| compound | space group | system | theory | remark | E_f [eV] |
|---|---|---|---|---|---|
| HfZrSe2Te2 | #6 | neutral Te monovacancy (site 1 of 4), 24 atoms per supercell, pure elements as reference | r2SCAN+D3(BJ) | - | 3.4 |
| Ti7Al6 | #166 | neutral Ti monovacancy (14-fold site), 52-atom host supercell, Ti-rich regime | BLYP | doubtful: it includes the strain energy of another functional's geometry | 1.5 |
| Hf2PdAl3 | P63/mmc | neutral Hf vacancy, 36-atom cell, from the pure elements | DFT (r2SCAN) | - | 2.6 |
| Cu7P | #225 | neutral Cu monovacancy (next to 10 Cu and 2 P), 32-atom host supercell, P-rich regime | WC | doubtful: it includes the strain energy of another functional's geometry | 0.7 |
| Zr4NbN5 | #166 | neutral N monovacancy (site 3 of 3), 30 atoms per supercell, pure elements as reference | DFT (r2SCAN) | - | 3.5 |
| InBr | #63 | neutral interstitial Li, 24-atom host supercell, Br-rich regime | DFT-PBEsol | - | -0.4 |
| Mg2Cd3Te5 | #8 | neutral Mg monovacancy (site 2 of 2), 30 atoms per supercell, pure elements as reference | PET-MAD-S 1.6 (machine-learned potential) | - | 3.6 |
| Ga6PSb5 | #156 | neutral Ga monovacancy (site 6 of 6), 36 atoms per supercell, pure elements as reference | AM05 | doubtful: it includes the strain energy of another functional's geometry | 1.7 |
| TiSn4S9Se | P1 | neutral S vacancy (site 6 of 9), 30-atom cell, from the pure elements | PET-OMat-S+D3(BJ) (machine-learned potential) | - | 1.9 |
| TaWSe3Te | #44 | neutral W monovacancy, 24 atoms per supercell, pure elements as reference | MACE-MPA-0 (machine-learned potential) | doubtful: it includes the strain energy of another functional's geometry | 2.2 |
| TiMo3Se5Te3 | #1 | neutral Se self-interstitial, 24 atoms per supercell, pure elements as reference | vdW-DF-cx | doubtful: it includes the strain energy of another functional's geometry | 1.8 |
| Ti2ZrMoC4 | #160 | neutral C monovacancy (next to 3 Mo and 3 Zr), 32 atoms per supercell, pure elements as reference | DFT (r2SCAN) | - | 0.2 |
| TaWMo4P6 | #1 | neutral Mo monovacancy (site 4 of 4), 36 atoms per supercell, pure elements as reference | MACE-MPA-0 (machine-learned potential) | - | 2.0 |
| LiBa3Nb2O9 | #164 | neutral O monovacancy (next to 1 Li and 1 Nb), 30 atoms per supercell, pure elements as reference | r2SCAN+D3(BJ)-ATM | - | -0.5 |
| LaRu2SiAs | #107 | neutral Ru monovacancy, 25 atoms per supercell, pure elements as reference | DFT-PBEsol | - | 1.8 |
| WMoRuRh | Pmmm | neutral Ru-on-W antisite, 32-atom cell, from the pure elements | rMS-RPBEl | doubtful: it includes the strain energy of another functional's geometry | 0.2 |
| HfSnTe4 | #36 | neutral Sn monovacancy, 36 atoms per supercell, pure elements as reference | HSE06+D3(BJ) | doubtful: it includes the strain energy of another functional's geometry | 2.6 |
| monazite-type PbSeO4 | - | neutral O monovacancy (site 3 of 4), 24 atoms per supercell, pure elements as reference | hybrid DFT (HSE06) | - | 0.9 |
| CrZrCN | #160 | neutral interstitial H, 28 atoms per supercell, pure elements as reference | hybrid DFT (HSE06) | not the ground state; doubtful: it includes the strain energy of another functional's geometry | 0.5 |
| K2Li3I5 | C2/m | neutral K vacancy, 30-atom cell, from the pure elements | hybrid DFT (HSE06) | doubtful: it includes the strain energy of another functional's geometry | 4.6 |
| Hf3VC2As2 | #156 | neutral interstitial H, 32 atoms per supercell, pure elements as reference | SCAN+rVV10 | doubtful: it includes the strain energy of another functional's geometry | 0.4 |
| Sn3Ge2SiN8 | R3m | neutral N vacancy (site 4 of 4), 56-atom cell, from the pure elements | DFT-PBEsol | - | 1.5 |
| Ba3Rh2BiO9 | P-3m1 | neutral Rh vacancy, 30-atom cell, from the pure elements | DFT (r2SCAN) | doubtful | 3.8 |
| InAu2Sb | #187 | neutral Sb-on-In antisite, 32 atoms per supercell, pure elements as reference | DFT (r2SCAN) | doubtful | 0.8 |
| Sr2PtNi3Sb4 | #115 | neutral Sb monovacancy (site 2 of 3), 30 atoms per supercell, pure elements as reference | MACE-MPA-0 (machine-learned potential) | - | 1.5 |
| BaCuP2O7 | #2 | neutral O monovacancy (site 2 of 7), 44 atoms per supercell, pure elements as reference | hybrid DFT (HSE06) | - | 4.6 |
| Sn2Ge3Se4Te | #8 | neutral Sn monovacancy (next to 5 Se and 1 Te), 30 atoms per supercell, pure elements as reference | DFT-PBEsol | - | 0.9 |
| ScZrBi | #139 | neutral Bi self-interstitial, 30 atoms per supercell, pure elements as reference | DFT (r2SCAN) | - | 2.7 |
| RbTl3I4 | #65 | neutral Tl-on-Rb antisite, 32 atoms per supercell, pure elements as reference | r2SCAN-L | doubtful: it includes the strain energy of another functional's geometry | 1.7 |
| TaWN | #156 | neutral N monovacancy, 27 atoms per supercell, pure elements as reference | DFT (r2SCAN) | doubtful | 0.0 |
| PbCd3S4 | Pm | neutral O interstitial, 32-atom cell, from the pure elements | DFT-PBEsol | - | 0.1 |
| CsBeBr3 | #160 | neutral interstitial Cu, 35 atoms per supercell, pure elements as reference | DFT-PBEsol | - | 2.6 |